{"formula": "Sc3HfC2", "sg": "P3m1", "xc": "DFT-r2SCAN", "remark": "the magnetic order is undecided", "magnetic moment [μB per atom]": 0.2}
{"formula": "Sc17Mo3TcO36", "sg": "P1", "xc": "DFT-r2SCAN", "remark": "the magnetic order is undecided", "magnetic moment [μB per atom]": 0.0}